Calculated properties

ordered Sr0.5Ca0.5Ir2Ge2 [Cmmm, orthorhombic]; DFT (r2SCAN); average bond length from Ca to its 16 closest atoms 3.305 Å